First-principles data

formula  symmetry  system  functional  total energy per atom referenced to zero strain [meV per atom]  axial stress under uniaxial loading (tensile positive) [GPa]
Cd₄ZnSe₄Te  R3m  -2% [0001] uniaxial strain  Stillinger-Weber (force field)  2.676  -1.552